First-principles data

With hybrid DFT (HSE06), we obtain for a (001) slab of PZO (Pbam) (terminated by 2 O over 2 Zr, from the bulk band edges) an ionization energy of 5.68 eV.
Calculations on a (001) slab of CaSe₂Te₂Y₂ (P2/m) (terminated by a half layer of Ca over Te, from the bulk band edges) with hybrid DFT (HSE06) yield an ionization energy of 3.77 eV.
With hybrid DFT (HSE06), we obtain for a (101̄0) slab of Cu₂GeS₄Sr (P3₂21) (terminated by S over S and Sr, from the bulk band edges) an ionization energy of 5.55 eV.
Calculations on a (010) slab of CaO₆Pb₂U (P2₁/c) (terminated by O over O, from the bulk band edges) with DFT (r2SCAN) yield an ionization energy of 5.87 eV.
With hybrid DFT (HSE06), we obtain for a (112̄) slab of CaCrO₈P₂ (C2/m) (terminated by O over O, from the bulk band edges) an ionization energy of 8.91 eV.
Calculations on a (110) slab of Ag₃AlGa₂Se₆ (I4̄) (terminated by 3 Se over Ag₃Ga₃, from the bulk band edges) with DFT (r2SCAN) yield an ionization energy of 5.76 eV.
With DFT (r2SCAN), we obtain for a (112̄0) slab of yttrium carbodiimide (R3̄c) (terminated by CN₄ over 2 C, from the bulk band edges) an ionization energy of 7.01 eV.
With r²SCAN+U, we obtain for a (0001) slab of CoLa₂O₁₂Sr₂W₂ (R3̄m) (terminated by Sr over 3 O, from the bulk band edges) an ionization energy of 4.20 eV.
Calculations on a (110) slab of F₆LaSc (Fm3̄m) (terminated by 2 F over LaScF₂, from the bulk band edges) with DFT (r2SCAN) yield an ionization energy of 10.17 eV.
With r²SCAN+U, we obtain for a (101̄1) slab of Cs₂F₆KV (R3̄m) (terminated by a half layer of K over Cs, from the bulk band edges) an ionization energy of 2.80 eV.
Calculations on the (001) surface of Sr2CrN3 (P-1) (ending in N over Sr, from the bulk band edges) with hybrid DFT (HSE06) yield an ionization energy of 3.91 eV.
Calculations on a (121) slab of bismuth nickelate (P2₁/m) (terminated by 3 O over O, from the bulk band edges) with r²SCAN+U yield an ionization energy of 6.28 eV.
With hybrid DFT (HSE06), we obtain for a (001) slab of strontium hafnate (Cmcm) (terminated by Sr₂O₂ over O, from the bulk band edges) an ionization energy of 5.02 eV.
With hybrid DFT (HSE06), we obtain for a (101̄0) slab of FeInLa₃S₇ (P6₃) (terminated by a half layer of Fe over S, S, S, La, LaS, InS, La, S, S, S, S, La, InS, LaS, La, S, S, S, 2 Fe and S, from the bulk band edges) an ionization energy of 5.92 eV.
Calculations on a (100) slab of rubidium tetrafluoroaluminate (P4/mbm) (terminated by F over RbAlF₂, from the bulk band edges) with hybrid DFT (HSE06) yield an ionization energy of 9.45 eV.
Calculations on a (011̄5) slab of delafossite copper gallium oxide (terminated by a half layer of Cu over O, from the bulk band edges) with hybrid DFT (HSE06) yield an ionization energy of 5.35 eV.
Calculations on a (111) slab of Cu₂O₄Y (C2/c) (terminated by O over O and YO, from the bulk band edges) with hybrid DFT (HSE06) yield an ionization energy of 6.28 eV.
With DFT (r2SCAN), we obtain for the (10-10) surface of Tb3WO6(BO3) (P63) (ending in O over O and O, from the bulk band edges) (remark: 4f levels left out) an ionization energy of 7.42 eV.
With r²SCAN+U, we obtain for a (100) slab of Ca₂MnO₈Ta₂ (C2/c) (terminated by a half layer of Mn over O, from the bulk band edges) an ionization energy of 5.23 eV.
Calculations on the (111) surface of BaCuTaS4 (P21/m) (ending in CuS over S and S, from the bulk band edges) with r²SCAN+rVV10 yield an ionization energy of 5.45 eV.
Calculations on a (132) slab of Cd₄MgS₅ (I4̄) (terminated by Cd4MgS5 over Cd4MgS5, from the bulk band edges) with r²SCAN+rVV10 yield an ionization energy of 6.37 eV.
With hybrid DFT (HSE06), we obtain for a (001) slab of BiGaPt₂Zr₂ (I4̄2d) (terminated by 2 Pt over Zr₂GaBi, from the bulk band edges) an ionization energy of 4.94 eV.
Calculations on the (2-1-11) surface of BiB2O4F (P32) (ending in O over O and O, from the bulk band edges) with DFT (r2SCAN) yield an ionization energy of 7.36 eV.
With r²SCAN+rVV10, we obtain for a (100) slab of C₉H₁₀CeNO₁₂ (P1̄) (terminated by H over O (out of HO), H (out of HO) and 2 O, from the bulk band edges) an ionization energy of 4.20 eV.
With DFT (r2SCAN), we obtain for the (0001) surface of SrCrTeO6 (P312) (ending in half a plane of Sr over 3 O, from the bulk band edges) an ionization energy of 3.68 eV.
Calculations on a (001) slab of C₄H₈K₂N₄NiO₁₀ (P2₁/c) (terminated by H (out of H₂ON) over HO, a half layer of O, a half layer of O, N, K, HON (out of H₂ON) and C, from the bulk band edges) with r²SCAN+U+rVV10 yield an ionization energy of 5.20 eV.
With r²SCAN+rVV10, we obtain for a (111̄) slab of AgBS₂ (C2/c) (terminated by S over Ag, from the bulk band edges) an ionization energy of 6.28 eV.
With r²SCAN+rVV10, we obtain for a (011̄2) slab of As₂Eu₃S₈ (R3̄c) (terminated by 2 S over Eu, from the bulk band edges) an ionization energy of 3.93 eV.
Calculations on a (101) slab of CH₃NH₃AsO₂·H₂O (P2₁) (terminated by a half layer of H over 2 H, N (out of HN) and C, from the bulk band edges) with hybrid DFT (HSE06) yield an ionization energy of 5.19 eV.
With hybrid DFT (HSE06), we obtain for a (101̄0) slab of CdTe₂Zn (P3m1) (terminated by ZnTe over CdTe, from the bulk band edges) an ionization energy of 5.66 eV.
Calculations on a (112̄2) slab of Ba(ClO₄)₂·3H₂O (P6₃/m) (terminated by O over a half layer of H and 2 O, from the bulk band edges) with hybrid DFT (HSE06) yield an ionization energy of 9.08 eV.
Calculations on a (121) slab of Au₂O₄Sr (I4₁/a) (terminated by a half layer of Au over O, from the bulk band edges) with DFT (r2SCAN) yield an ionization energy of 5.99 eV.